Crystal	Symmetry	System	Functional	Result
CrSiTe₃	R3̄	freestanding sheet, number of layers: 2	WC	ionization energy 5.03 eV
PbFCl-type ZrOS	-	(100) face, 3.6 Å thin film	DFT-PBE	computed band gap 2.05 eV
pyrochlore La₂Sn₂O₇	-	neutral V_O defect (next to 4 La), 44-atom host supercell, chemical potentials taken from the elemental phases	DFT-PBEsol	formation energy 7.16 eV
PtInSn	Pmmn	-	MACE-MPA-0 (machine-learned potential)	lowest optical phonon at the zone centre (negative if imaginary) 39.28 cm⁻¹